DFT results

rhombohedral perovskite LaGaO3, shear strain of +1.8% between the [0001] and [1-100] directions by HSE06 => electron effective mass 0.47 m_e
BaTa2S6 [C2/m] by r2SCAN => electron effective mass 0.85 m_e
1T-HfS2 [P-3m1, No. 164], +1% [0001] uniaxial strain by TASK => electron effective mass 0.63 m_e
Cd1 Pb4 S1 Te6 Zn2 [Cm, No. 8], at the lattice parameters of Zn2CdHg4STe6 by r2SCAN => electron effective mass 0.37 m_e
Cl2 I1 Rb1 [P63/mmc, No. 194] by HSE06 => electron effective mass 0.89 m_e
C6H6In2F2O4 [P-1, No. 2], 1 GPa by r2SCAN+D3(BJ) => electron effective mass 0.93 m_e
Hf1 O6 Pb2 Sn1 [Fm-3m, No. 225] by HSE06 => electron effective mass 0.29 m_e
Ca2 O6 Sb1 Y1 [Fm-3m, No. 225] by SCAN+rVV10 => electron effective mass 0.37 m_e
Bi2 Ge2 Te5, 2D form by LDA => electron effective mass 0.09 m_e
Ag4SeF2 [I4/mmm] by HLE17 => electron effective mass 0.41 m_e
Al1 Cu1 Mg2 S4 [I-42m, No. 121], at the lattice parameters of Mg2CuAlSe4 by mTASK => electron effective mass 0.31 m_e
Mo1 O8 Si1 Y2 [I-4, No. 82] by HSE06 => electron effective mass 2.49 m_e
Al1 In1 Mg1 Te4 [I-4, No. 82] by LDA => electron effective mass 0.38 m_e
Ga3 O12 Sc3 W1 [R3, No. 146] by OFR2 (remark: doubtful) => electron effective mass 3.39 m_e
Rb3K2LiBi2 [R-3m] by r2SCAN => electron effective mass 0.13 m_e
Y6ScInN8 [C2/m] by PBEsol => electron effective mass 0.26 m_e